MoO(C$_{2}$H$_{5}$)F$_{3}$* → MoO(C$_{2}$H$_{4}$)F$_{3}$* + H* on Mo(110) was studied in harmonic transition-state theory on RPBE//rev-vdW-DF2, where its log₁₀ of the forward rate constant k$_{f}$ (s⁻¹) at 200 °C equals 5.1, its log₁₀ of the forward rate constant k$_{f}$ (s⁻¹) at 300 °C equals 6.5, its log₁₀ of the forward rate constant k$_{f}$ (s⁻¹) at 400 °C equals 7.4 and its log10 k$_{b}$ (s⁻¹ per site, unit coverages) at 300 °C equals 1.9. the reaction Ru(chd)(CO)3* → Ru(cyclo[CH2CHCHCHCHCH])(CO)3* + H* on Ru(0001) precovered with 10.1 O per nm² (1.59 nm² cell, chd: 1,3-cyclohexadiene) was studied in harmonic transition-state theory on RPBE//rev-vdW-DF2 (remark: the reactant is unbound in this method, so this means little), where its log₁₀ of the forward rate constant k$_{f}$ (s⁻¹) at 200 °C equals 13.0, its log₁₀ of the forward rate constant k$_{f}$ (s⁻¹) at 300 °C equals 13.1 and its log₁₀ of the forward rate constant k$_{f}$ (s⁻¹) at 400 °C equals 13.1. SiH$_{3}$N(C(CH$_{3}$)(NCH$_{3}$))(CH$_{3}$)* → Me-amd* + SiH$_{3}$* on the Ni/Si-terminated NiSi(111) surface (Me-amd: N,N'-dimethylacetamidinate) was studied in harmonic transition-state theory on rev-vdW-DF2 (remark: this method missed its lab check on barriers; it probably has a faster way to split), where its log₁₀ of the forward rate constant k$_{f}$ (s⁻¹) at 200 °C equals 6.1, its log₁₀ of the forward rate constant k$_{f}$ (s⁻¹) at 300 °C equals 7.3, its log₁₀ of the forward rate constant k$_{f}$ (s⁻¹) at 400 °C equals 8.2, its log10 k$_{b}$ (s⁻¹ per site, unit coverages) at 300 °C equals 1.6 and its log10 of the probability of reaction per surface impingement from the gas at 300 °C equals 0.0. *(CH$_{3}$)$_{3}$CNH → *(CH$_{3}$)$_{3}$CN + *H on Mo$_{3}$Si(110) (Si-terminated) was studied in harmonic transition-state theory on r2SCAN+rVV10//rev-vdW-DF2 (remark: the same calculation in rev-vdW-DF2 missed its lab check on barriers), where its log₁₀ of the forward rate constant k$_{f}$ (s⁻¹) at 200 °C equals 1.6, its log₁₀ of the forward rate constant k$_{f}$ (s⁻¹) at 300 °C equals 3.6, its log₁₀ of the forward rate constant k$_{f}$ (s⁻¹) at 400 °C equals 5.1 and its log10 k$_{b}$ (s⁻¹ per site, unit coverages) at 300 °C equals 5.0. the reaction Co(Me-amd)* + H* → Co* + HMe-amd* on Si-terminated CoSi2(111) (HMe-amd: N,N'-dimethylacetamidine, Me-amd: N,N'-dimethylacetamidinate) was studied in harmonic transition-state theory on rev-vdW-DF2 (remark: this method missed its lab check on barriers; only an estimate, as no saddle converged), where its 200 °C forward rate constant per site at unit coverages, log10(k/s⁻¹) equals 0.8, its 300 °C forward rate constant per site at unit coverages, log10(k/s⁻¹) equals 2.9, its 400 °C forward rate constant per site at unit coverages, log10(k/s⁻¹) equals 4.4 and its log10 k$_{b}$ (s⁻¹ per site, unit coverages) at 300 °C equals 9.2. Within harmonic transition-state theory on r2SCAN+rVV10//rev-vdW-DF2, TiCl$_{4}$* + AlH$_{2}$* -> AlH$_{2}$Cl* + TiCl$_{3}$* on γ-TiAl(110) with Al termination (remark: the same calculation in rev-vdW-DF2 missed its lab check on barriers; the slab's lower magnetic state isn't used) is found to have a 200 °C forward rate constant per site at unit coverages, log10(k/s⁻¹) of 8.6, a 300 °C forward rate constant per site at unit coverages, log10(k/s⁻¹) of 9.4 and a 400 °C forward rate constant per site at unit coverages, log10(k/s⁻¹) of 9.9. Within harmonic transition-state theory on rev-vdW-DF2, the step in which adsorbed Al(C$_{2}$H$_{5}$)$_{3}$Cl and adsorbed RuCl(CO)$_{3}$ react to give adsorbed Al(C$_{2}$H$_{5}$)$_{2}$Cl and adsorbed Ru(C$_{2}$H$_{5}$)Cl(CO)$_{3}$ on Al-terminated RuAl(100) (remark: this method missed its lab check on barriers; a pose with a barely broken bond is lower; the barrier may be too low, as DFT didn't follow the whole path; the barrier may be far too high, as the path may not begin at the reactant's lowest pose; an earlier saddle may be higher) is found to have a 200 °C forward rate constant per site at unit coverages, log10(k/s⁻¹) of -10.6, a 300 °C forward rate constant per site at unit coverages, log10(k/s⁻¹) of -6.3 and a 400 °C forward rate constant per site at unit coverages, log10(k/s⁻¹) of -3.3. Within harmonic transition-state theory on r2SCAN+rVV10//rev-vdW-DF2, the reaction Al(CH3)ClI* → Al(CH3)I* + Cl* on Al-terminated θ-CuAl2(001) (remark: the same calculation in rev-vdW-DF2 missed its lab check on barriers) is found to have a log₁₀ of the forward rate constant k$_{f}$ (s⁻¹) at 200 °C of 8.8, a log₁₀ of the forward rate constant k$_{f}$ (s⁻¹) at 300 °C of 9.6, a log₁₀ of the forward rate constant k$_{f}$ (s⁻¹) at 400 °C of 10.1, a log10 k$_{b}$ (s⁻¹ per site, unit coverages) at 300 °C of 10.1 and a log10 of the probability of reaction per surface impingement from the gas at 300 °C of 0.0. Within harmonic transition-state theory on rev-vdW-DF2, the reaction cyclo[CH(SiCl2)CHCHCHCH]* → (Cp)* + SiCl2* on Si-terminated NiSi2(111) (remark: this method missed its lab check on barriers; a much lower path may exist) is found to have a log₁₀ of the forward rate constant k$_{f}$ (s⁻¹) at 200 °C of -1.4, a log₁₀ of the forward rate constant k$_{f}$ (s⁻¹) at 300 °C of 1.4, a log₁₀ of the forward rate constant k$_{f}$ (s⁻¹) at 400 °C of 3.3 and a log10 k$_{b}$ (s⁻¹ per site, unit coverages) at 300 °C of 5.1. Within harmonic transition-state theory on RPBE//rev-vdW-DF2, the splitting of adsorbed CH$_{3}$CH(CH$_{3}$)CH$_{3}$ into adsorbed CH$_{3}$C(CH$_{3}$)CH$_{3}$ and one hydrogen adatom on the nitrogen-terminated (10$\bar{1}$1) plane of epsilon-phase TaN is found to have a log₁₀ of the forward rate constant k$_{f}$ (s⁻¹) at 200 °C of 4.0, a log₁₀ of the forward rate constant k$_{f}$ (s⁻¹) at 300 °C of 5.5, a log₁₀ of the forward rate constant k$_{f}$ (s⁻¹) at 400 °C of 6.5, a log10 k$_{b}$ (s⁻¹ per site, unit coverages) at 300 °C of 5.4 and a log10 of the probability of reaction per surface impingement from the gas at 300 °C of -11.2. chlorine loss from adsorbed SiCl$_{2}$OH (SiCl$_{2}$OH* → SiClOH* + Cl*) on the Mo/Si-terminated (110) slab of tetragonal MoSi$_{2}$ was studied in harmonic transition-state theory on r2SCAN+rVV10//rev-vdW-DF2 (remark: the same calculation in rev-vdW-DF2 missed its lab check on barriers; the saddle is mainly another motion than the bond's breaking), where its log₁₀ of the forward rate constant k$_{f}$ (s⁻¹) at 200 °C equals 12.1, its log₁₀ of the forward rate constant k$_{f}$ (s⁻¹) at 300 °C equals 12.2, its log₁₀ of the forward rate constant k$_{f}$ (s⁻¹) at 400 °C equals 12.2 and its log10 k$_{b}$ (s⁻¹ per site, unit coverages) at 300 °C equals 10.6. splitting of AlH(CH$_{3}$)$_{2}$* into AlH(CH$_{3}$)* + CH$_{3}$* on the mixed aluminum/iridium-terminated IrAl(110) surface was studied in harmonic transition-state theory on r2SCAN+rVV10//rev-vdW-DF2 (remark: the same calculation in rev-vdW-DF2 missed its lab check on barriers; a bond is so stretched that an adsorbate may be little more than its pieces; it probably has a faster way to split), where its log₁₀ of the forward rate constant k$_{f}$ (s⁻¹) at 200 °C equals 8.9, its log₁₀ of the forward rate constant k$_{f}$ (s⁻¹) at 300 °C equals 9.4, its log₁₀ of the forward rate constant k$_{f}$ (s⁻¹) at 400 °C equals 9.7 and its log10 k$_{b}$ (s⁻¹ per site, unit coverages) at 300 °C equals 5.5.